Calculated properties

[WC] LiCuHPS4 (P1) (remark: doubtful: it includes the strain energy of another functional's geometry): ΔE_mix vs. P1 Cu2HPS4 and P1 Li2HPS4 = 0.328 meV atom⁻¹